DFT results

At the r2SCAN level, a (0 1 0)-oriented monoclinic BaSrBiInO₆ surface [Pc, #7] shows an ionization potential of 5.89 eV.

At the r2SCAN level, a (01-12)-oriented rhombohedral YAgO₂ surface [R-3m, #166] shows an ionization potential of 5.20 eV.